With DFT-HSE06, we obtain for ordered Ge0.2Si0.8 [I-4m2] (at 1 GPa) a calculated bandgap energy of 1.04 eV. Measurements on Ge0.2Si0.8 (alloy, amorphous) find an optical gap of 1.62 eV (film, hydrogenated (a-Si1-xGex:H), glow discharge).

With DFT-HSE06, we obtain for Nb2CrMn [Fm-3m] (-1% uniaxial strain along [001]) a calculated bandgap energy of 0.00 eV.

With DFT-HSE06, we obtain for ordered Sn0.75Si0.25O2 [Cmmm] a calculated bandgap energy of 3.16 eV.

Calculations on Sr2Ca2SbBiO [I4mm] (under uniaxial strain of +2% in the [001] direction) with DFT-PBEsol yield a calculated bandgap energy of 0.73 eV.